r2SCAN+U gives MnSnGeO₆(101) (P4₂nm, tetragonal) (terminated by O over GeO, from the bulk band edges) an electron affinity χ of 6.7 eV.
r²SCAN gives Zr₃Ti₂Ga₃(0001) (P6₃/mcm, hexagonal) (terminated by a half-occupied layer of Ti over Zr₃Ga₃) a scalar surface stress ½ Tr f (positive if tensile) of 0.3 N/m.
HSE gives N replacing O in Ga₄TiO₈ (C2/m, monoclinic) (Wyckoff site 4i, x = 0.35, y = 0, z = 0.54) an ε(0/+1) − Ev of 1.17 eV, a donor ionization energy (0/+1) of 3.10 eV, an acceptor ionization energy (-1/0) of 1.50 eV and an Ec − ε(-1/0) of 2.76 eV.
HSE predicts that interstitial H in Ba3(BO3)As (P63/mmc) has an ε(-1/+1) − Ev of 1.09 eV and an Ec − ε(-1/+1) of 1.20 eV.
r2SCAN with HSE06 band edges predicts that ZnBeGe2N4 (I-4) has a p-type Fermi-level pinning energy relative to the valence band maximum of 1.40 eV and an n-type doping limit (E_CBM − EF) of 0.71 eV.
r2SCAN+rVV10 with HSE06 band edges gives Cr replacing Mg in Mg₄Se₃S (Pmn2₁, orthorhombic) (under growth conditions most conducive to the defect, on the 2a site at (0, 0.15, 0)) a midgap formation energy of 0.94 eV.
r²SCAN predicts that the (31-3) surface of PtIn (C2/m) (ending in In over In and Pt5In) has a scalar surface stress ½ Tr f (positive if tensile) of 1.7 N/m.
r2SCAN with HSE06 band edges gives a vacant O site in In₁₂Ga₄Ir₂O₁₅ (Pnn2, orthorhombic) (4c site at fractional coordinates (0.2, 0.56, 0.23), growth optimized for forming this defect) (remark: By its imaginary polar vibration the perfect crystal would distort at 0 K, and these numbers are for the undistorted form) a ΔEf(q = +2) with the Fermi energy at the VBM of -1.97 eV, a ΔEf(q = +1) with the Fermi energy at the VBM of -0.41 eV, a ΔEf(q = 0) with the Fermi energy at the VBM of 0.94 eV, a ΔEf(q = -1) with the Fermi energy at the VBM of 3.52 eV and a ΔEf(q = -2) with the Fermi energy at the VBM of 6.21 eV.
r2SCAN with HSE06 band edges gives antisite Mo on the Lu sublattice in Na₂LuMoO₄(PO₄) (Ibca, orthorhombic) an unpaired electron count at charge +3 of 0.00, an unpaired electron count at charge +2 of 1, an unpaired electron count at charge +1 of 2 and an unpaired electron count at charge 0 of 3.
HSE predicts that perovskite ScVO₃(001) (terminated by 2 O over O, from the bulk band edges) has an electron affinity χ of 2.6 eV.
HSE gives In on a lattice site neighboring Pt on a lattice site in diamond cubic Si an ε(0/+1) − Ev of 0.42 eV, a donor ionization energy (0/+1) of 0.73 eV, an acceptor ionization energy (-1/0) of 0.71 eV and an Ec − ε(-1/0) of 0.43 eV.
r2SCAN+rVV10 gives CuAsO₃ (Pmma, orthorhombic) a shortest As–O distance of 1.68 Å and a shortest Cu–O distance of 2.00 Å.
r²SCAN gives TiNiP(001) (Pnma, orthorhombic) (terminated by Ti over P) an outward displacement of the outermost Ti atoms relative to the slab centre of -0.07 Å.
r2SCAN+rVV10 predicts that SrPb₃I₈ (R3̄m, rhombohedral) has an E_exf per unit area of 10.6 meV/Å^2, an exfoliation energy E_exf of 65 meV/atom and an ionisation energy of the monolayer of 6.72 eV.
r²SCAN predicts that a randomly substituted solid solution of Rh₀.₂₅Ir₀.₇₅Si (Pnma, orthorhombic) has a ΔEf of -0.8 eV atom⁻¹.
r²SCAN gives Nb₇Mo(110) (P4/mmm, tetragonal) (terminated by Nb₇Mo over Nb₇Mo) an outward displacement of the outermost Nb atoms relative to the slab centre of -0.08 Å and an outward displacement of the outermost Mo atoms relative to the slab centre of -0.16 Å.
r2SCAN+U gives a random alloy of GdTi0.75Mn0.25O3 (Pnma) a ΔEf of -3.4 eV atom⁻¹.
r²SCAN gives O replacing N neighboring a vacant N site in wurtzite GaN (P6₃mc, hexagonal) an energy of the lowest-lying structure found with net charge +4 and pair distance 4.5 Å, referenced to the closest pair of -0.39 eV.
r²SCAN predicts that a neutral vacant As site in CuPt-ordered Ga₂AsP (As-rich) has an unrelaxed formation energy E_f of 4.19 eV and a net moment change of 0.9 Bohr magnetons.
r2SCAN+rVV10 predicts that La₆Ir₂TeSe₃(100) (C2/m, monoclinic) (terminated by Se over Ir) has a work function φ of 3.1 eV.
r²SCAN gives WFe₄Pt(110) (F4̄3m, cubic) (terminated by WFe₂Pt over 2 Fe) a work function φ of 4.5 eV.
r2SCAN with HSE06 band edges gives vanadium replacing Nb in CuNbS₃ (Pnma, orthorhombic) an emission bandwidth at 300 K for hole capture by a center of charge -1 of 0.24 eV.
r²SCAN predicts that LuCo₂Ge₂(103) (I4/mmm, tetragonal) (terminated by Co over Ge) has a surface energy per unit area of 1.3 J/m^2.
r2SCAN with HSE06 band edges predicts that Na vacancy in NaBH4 (P42/nmc) (in equilibrium with the phases into which the crystal would decompose) (remark: further charges may be stable) has a ΔEf(q = +1) with the Fermi energy at the VBM of 0.77 eV and a ΔEf(q = -1) with the Fermi energy at the VBM of 6.17 eV.
r²SCAN predicts that Sr₄Ti₄O₁₁(011) (Amm2, orthorhombic) (terminated by a half-occupied layer of O over O and Sr₂Ti₂O₂) has a work function φ of 3.4 eV.
r2SCAN with HSE06 band edges predicts that Li replacing Cd in CdBeS₂ (I4̄2d, tetragonal) has an unpaired electron count at charge +1 of 0.00, an unpaired electron count at charge 0 of 1 and an unpaired electron count at charge -1 of 0.00.
r²SCAN predicts that kesterite-type Cu₂ZnSnSe₄(001) (terminated by a half-occupied layer of Se over CuZn and, on the other side, terminated by a half-occupied layer of Se over CuSn) has an average surface energy of 0.75 J/m^2 and an average of the principal surface stresses (mean of both faces, tension positive) of 0.3 N/m.
r2SCAN+rVV10 with HSE06 band edges predicts that N on Se's site in WSeS (P-6m2) has an unpaired electron count at charge 0 of 1 and an unpaired electron count at charge -1 of 0.00.
r2SCAN+rVV10 with HSE06 band edges gives a Si self-interstitial in GeSiS₃ (P2₁/c, monoclinic) an ε(-2/-1) − Ev of 2.55 eV and an Ec − ε(-2/-1) of 0.35 eV.
r2SCAN+rVV10 with HSE06 band edges gives a vacant Al site in AlICl₆ (P2₁, monoclinic) (chemical potential limit: equilibrium with host decomposition phases) a ΔEf(q = +1) with the Fermi energy at the VBM of 0.05 eV, a ΔEf(q = 0) with the Fermi energy at the VBM of 0.64 eV, a ΔEf(q = -1) with the Fermi energy at the VBM of 1.93 eV, a ΔEf(q = -2) with the Fermi energy at the VBM of 4.56 eV and a ΔEf(q = -3) with the Fermi energy at the VBM of 8.06 eV.
r²SCAN gives the (010) surface of SrVO2(PO4) (P21/c) (ending in O over Sr, O and O) an outward displacement of the outermost O atoms relative to the slab centre of -0.18 Å.
HSE gives AgCuIn₂Te₂Se₂(201̄) (C2, monoclinic) (terminated by Se over AgIn, from the bulk band edges) an electron affinity χ of 4.7 eV.